| formula | symmetry | functional | abs. cross section per particle volume (small sphere in water, 400–700 nm) [μm²/μm³] | abs. cross section per particle volume (small sphere in water, 700–1350 nm) [μm²/μm³] |
|---|---|---|---|---|
| CoNi6Rh | P4/mmm | r²SCAN | 12 | 3.3 |
| BaCd | Pm-3m | r²SCAN | 40 | 9.8 |
| MgZr2TiC | P4/mmm | r²SCAN | 14 | 5.2 |
| YIrSi2 | Cmcm | r²SCAN | 21 | 6.6 |
| ThMgHg | P-62m | r²SCAN | 19 | 3.3 |
| Sn3AsTe2 | I4/mmm | r²SCAN+rVV10 | 8.5 | 2.0 |
| Pd15AlSn4 | P4/mmm | r²SCAN | 13 | 2.8 |
| Nb2V3Ni | P63/mmc | r²SCAN | 11 | 3.7 |